isolated Mo adatom on a pseudomorphic Ru monolayer on Cu(111) by r2SCAN+rVV10 (remark: not checked against measurements; the adatom is partly embedded, or the surface buckles under it; the slab's magnetism may be an artefact; the added element's arrangement is assumed) → minimum activation energy for surface diffusion by hopping 0.817 eV
individual F atom on the (110) surface of Mo by PBEsol (remark: the same calculation in r2SCAN+rVV10 missed its lab check on barriers) → minimum activation energy for surface diffusion by hopping 0.031 eV, Ea for hopping along the second-fastest diffusion direction 0.317 eV